Simulation summary

crystal  space group  functional  remark  E_f [eV atom⁻¹]  lab value
Hg3Mg5S8  #156  PET-OMat-S (machine-learned potential)  -  -0.93  -
BTeF  #38  RPA@r²SCAN  -  -0.99  -
Re8Mo  #139  vdW-DF-cx  doubtful: it includes the strain energy of another functional's geometry  0.27  -
Zr6Al3CN2  C2/m  r²SCAN-L  doubtful: it includes the strain energy of another functional's geometry  -1.00  -
CuRu3Ti4  #47  MS0  doubtful: it includes the strain energy of another functional's geometry  -0.67  -
ilmenite-type ZnSiO3  -  r²SCAN+D3(BJ)-ATM  doubtful: it includes the strain energy of another functional's geometry  -2.41  ZnSiO3 (phase not stated): formation enthalpy -2.554 eV/atom (298 K)
Zn3Ge3P3SbAs2  #8  MACE-MPA-0 (machine-learned potential)  -  -0.16  -
CsMgSbCl6  P312  PET-OMat-S (machine-learned potential)  -  -1.67  -
PtAl4Sn  P4/mmm  mBEEF  -  -0.45  -
Al3Ga2Ta  #115  PBEsol  -  -0.12  -
Sn7Si3  #160  r2SCAN  -  0.12  -
AlCuMo  #74  MACE-MPA-0 (machine-learned potential)  -  -0.14  -
Al2Mg3O6  #160  PBEsol  -  -2.78  -
CdAg2SiTe4  #121  SevenNet-l3i5 (machine-learned potential)  -  -0.20  -
GaIn4As5  #82  r²SCAN+SOC  -  -0.40  -
Ta2Pd  P4/nmm  PET-OMAD-S (machine-learned potential)  -  -0.26  -
PdSr3As4  #71  r2SCAN  -  -1.06  -
In2Zn2ScLu3  #107  r2SCAN  -  -0.46  -
MoNb  #65  r²SCAN-L  -  -0.08  -
LuScCCl2  P2/m  rVV10  doubtful: it relaxed to a cell whose proportions differ from the given one's by over 8%  -1.70  -
Zn3CdS2Se2  #160  MACE-MPA-0+D3(BJ) (machine-learned potential)  -  -0.70  -
W2GeSi3  #38  HSE06  doubtful: it includes the strain energy of another functional's geometry  -0.24  -
SnAgAu2  #123  WC  doubtful: it includes the strain energy of another functional's geometry  -0.10  -
Pt2Mn  #71  r2SCAN  not the ground state  -0.45  -
In4HgP4Se  #160  PBEsol  -  -0.21  -
Si3CO8  #1  N12  doubtful: it includes the strain energy of another functional's geometry  -2.35  -
GaLiSSe  #8  r²SCAN+D3(BJ)  doubtful: it includes the strain energy of another functional's geometry  -1.02  -
CaKI2Br  #1  HSE06  -  -1.91  -
RhAgRb2H6  #164  r2SCAN  -  -0.30  -
Al8P7As  #156  optB86b-vdW  doubtful: it includes the strain energy of another functional's geometry  -0.63  -
CdGeTeO6  #149  BEEF-vdW  -  -1.31  -
SrMgCu  P4/nmm  PET-OMAD-S (machine-learned potential)  -  -0.04  -